1. Ca$_2$CuCl$_5$(001) slab (space group P$\bar{1}$): r2SCAN+rVV10 ionization energy 5.99 eV
2. Mg$_5$MnO$_6$(10$\bar{1}$) slab (space group C2/m): r2SCAN+U ionization energy 3.75 eV
3. Ba2MnO3 (space group C2/c), (10-1) surface: r2SCAN+U ionization energy 2.73 eV
4. LaDyAl$_2$O$_6$(10$\bar{1}$4) slab (space group R32): DFT (r2SCAN) (remark: 4f levels left out) ionization energy 6.56 eV
5. BiSc$_3$(BO$_3$)$_4$(11$\bar{1}$) slab (space group C2/c): DFT (r2SCAN) ionization energy 6.66 eV
6. InAlO$_3$(100) slab (space group C2/m): DFT (r2SCAN) ionization energy 6.90 eV
7. Ca3Y2GeS4 (space group C2/m), (30-1) surface: DFT (r2SCAN) ionization energy 3.11 eV
8. Cd2ZnTe3 (space group Cc), (010) surface: r2SCAN+rVV10 ionization energy 5.50 eV
9. SnWO$_4$(101) slab (space group Pnma): DFT (r2SCAN) ionization energy 6.46 eV
10. TiSnF$_8$(001) slab (space group P2$_1$): r2SCAN+U+rVV10 ionization energy 10.74 eV
11. PbMg$_7$S$_8$(110) slab (space group F$\bar{4}$3m): DFT (r2SCAN) ionization energy 5.43 eV
12. Zn$_2$PtO$_4$(110) slab (space group P4$_1$22): DFT (r2SCAN) ionization energy 5.68 eV